- ordered In<sub>0.5</sub>Al<sub>0.5</sub>As<sub>0.5</sub>Sb<sub>0.5</sub> [Pmm2, orthorhombic], under biaxial strain of +2.4% in the (001) plane, other dimensions fixed: PET-MAD-S 1.6 (machine-learned potential) energy relative to the unstrained cell 11.65 meV/atom, mean in-plane stress, positive in tension 2.586 GPa